First-principles data

According to HSE06@PBE, SnSi$_2$Ge$_3$ [Imm2] (under uniaxial strain of -3% in the [010] direction, other dimensions fixed) has a calculated energy band gap of 0.7 eV.